DFT results

Task: estimate the Boltzmann equation in r²SCAN, with W's mass set to 127.6 result for Gd6 O12 W1 (R-3, rhombohedral) (temperature: 300, mass of: W, mass: 127.6) (remark: without scattering by spins).
Answer: κl,avg (300 K, BTE, r2SCAN, mass of one element modified) 3.95 W/mK, largest principal value of the r2SCAN BTE lattice thermal conductivity tensor at 300 K with the mass of one element artificially altered 4.68 W/mK, lowest directional κL at 300 K (r2SCAN, phonon BTE, mass of one element altered) 3.59 W/mK, ratio of κph along the most conductive direction to that along the least conductive at 300 K with one element assigned a different mass (Boltzmann transport, r²SCAN meta-GGA) 1.30, κ_lat (avg., isotopically pure, 300 K, r2SCAN-BTE, mass of one element modified) 3.97 W/mK and κL along a at 300 K (BTE, r2SCAN, one element's mass modified) 3.59 W/mK

Q: What does Boltzmann equation in r²SCAN+rVV10, with Dy's mass set to 209 give for Dy1 Sb1 Te3 (R3m, rhombohedral) (temperature: 300, mass of: Dy, mass: 209.0)?
A: The κl,avg (300 K, BTE, r2SCAN, mass of one element modified) is 2.25 W/mK, the largest principal value of the r2SCAN BTE lattice thermal conductivity tensor at 300 K with the mass of one element artificially altered is 2.91 W/mK, the lowest directional κL at 300 K (r2SCAN, phonon BTE, mass of one element altered) is 0.91 W/mK, the ratio of κph along the most conductive direction to that along the least conductive at 300 K with one element assigned a different mass (Boltzmann transport, r²SCAN meta-GGA) is 3.20, the κ_lat (avg., isotopically pure, 300 K, r2SCAN-BTE, mass of one element modified) is 2.27 W/mK and the mean fractional linewidth ⟨Γ/ω⟩ at T = 300 K from the phonon BTE (r2SCAN, one element assigned a different mass) is 1.45 %.

Q: What does Boltzmann equation in r²SCAN+rVV10, with Mg's mass set to 6.9 give for ilmenite-type magnesium metagermanate (temperature: 300, grain: 20, mass of: Mg, mass: 6.9)?
A: The κl,avg (300 K, BTE, r2SCAN, mass of one element modified) is 22.28 W/mK, the largest principal value of the r2SCAN BTE lattice thermal conductivity tensor at 300 K with the mass of one element artificially altered is 24.01 W/mK, the lowest directional κL at 300 K (r2SCAN, phonon BTE, mass of one element altered) is 18.81 W/mK, the ratio of κph along the most conductive direction to that along the least conductive at 300 K with one element assigned a different mass (Boltzmann transport, r²SCAN meta-GGA) is 1.28, the κ_lat (avg., isotopically pure, 300 K, r2SCAN-BTE, mass of one element modified) is 22.93 W/mK and the mean fractional linewidth ⟨Γ/ω⟩ at T = 300 K from the phonon BTE (r2SCAN, one element assigned a different mass) is 1.04 %.

Task: estimate the Boltzmann equation in r²SCAN, with Mg's mass set to 40.1 result for Hf1 Mg1 N2 (I4_1/amd, tetragonal) (temperature: 300, mass of: Mg, mass: 40.1).
Answer: κl,avg (300 K, BTE, r2SCAN, mass of one element modified) 12.82 W/mK, largest principal value of the r2SCAN BTE lattice thermal conductivity tensor at 300 K with the mass of one element artificially altered 13.27 W/mK, lowest directional κL at 300 K (r2SCAN, phonon BTE, mass of one element altered) 11.91 W/mK, ratio of κph along the most conductive direction to that along the least conductive at 300 K with one element assigned a different mass (Boltzmann transport, r²SCAN meta-GGA) 1.11, κ_lat (avg., isotopically pure, 300 K, r2SCAN-BTE, mass of one element modified) 13.11 W/mK and mean fractional linewidth ⟨Γ/ω⟩ at T = 300 K from the phonon BTE (r2SCAN, one element assigned a different mass) 1.56 %

Task: estimate the Boltzmann equation in r²SCAN+rVV10, with Hg's mass set to 24.3 result for Hg1 Mg2 Te3 (Imm2, orthorhombic) (temperature: 300, mass of: Hg, mass: 24.3).
Answer: κl,avg (300 K, BTE, r2SCAN, mass of one element modified) 3.83 W/mK, largest principal value of the r2SCAN BTE lattice thermal conductivity tensor at 300 K with the mass of one element artificially altered 4.43 W/mK, lowest directional κL at 300 K (r2SCAN, phonon BTE, mass of one element altered) 3.38 W/mK, ratio of κph along the most conductive direction to that along the least conductive at 300 K with one element assigned a different mass (Boltzmann transport, r²SCAN meta-GGA) 1.31, κ_lat (avg., isotopically pure, 300 K, r2SCAN-BTE, mass of one element modified) 3.89 W/mK and mean fractional linewidth ⟨Γ/ω⟩ at T = 300 K from the phonon BTE (r2SCAN, one element assigned a different mass) 3.12 %

Task: estimate the Boltzmann equation in r²SCAN, with Ca's mass set to 87.6 result for Ba1 Ca2 O3 (P-3m1, trigonal) (temperature: 300, mass of: Ca, mass: 87.6).
Answer: κl,avg (300 K, BTE, r2SCAN, mass of one element modified) 4.00 W/mK, largest principal value of the r2SCAN BTE lattice thermal conductivity tensor at 300 K with the mass of one element artificially altered 4.30 W/mK, lowest directional κL at 300 K (r2SCAN, phonon BTE, mass of one element altered) 3.85 W/mK, ratio of κph along the most conductive direction to that along the least conductive at 300 K with one element assigned a different mass (Boltzmann transport, r²SCAN meta-GGA) 1.12, κ_lat (avg., isotopically pure, 300 K, r2SCAN-BTE, mass of one element modified) 4.02 W/mK and mean fractional linewidth ⟨Γ/ω⟩ at T = 300 K from the phonon BTE (r2SCAN, one element assigned a different mass) 4.18 %

Task: estimate the Boltzmann equation in r²SCAN, with Rb's mass set to 10 result for Cu2 Rb1 Ta1 Te4 (Ama2, orthorhombic) (temperature: 300, mass of: Rb, mass: 10.0).
Answer: κl,avg (300 K, BTE, r2SCAN, mass of one element modified) 0.52 W/mK, largest principal value of the r2SCAN BTE lattice thermal conductivity tensor at 300 K with the mass of one element artificially altered 0.86 W/mK, lowest directional κL at 300 K (r2SCAN, phonon BTE, mass of one element altered) 0.20 W/mK, ratio of κph along the most conductive direction to that along the least conductive at 300 K with one element assigned a different mass (Boltzmann transport, r²SCAN meta-GGA) 4.35, κ_lat (avg., isotopically pure, 300 K, r2SCAN-BTE, mass of one element modified) 0.52 W/mK and mean fractional linewidth ⟨Γ/ω⟩ at T = 300 K from the phonon BTE (r2SCAN, one element assigned a different mass) 6.44 %